| Crystal | Symmetry | Case | Method | Mean density of states in a window of roughly ±0.4 eV centred on E$_{F}$ [states/eV per atom] |
|---|---|---|---|---|
| Be$_{5}$Pd | Cm | neutral V$_\text{Be}$ (site 3 of 3), under -0.5% of biaxial strain in the (110) plane, 36-atom cell | DFT-PBE | 0.148 |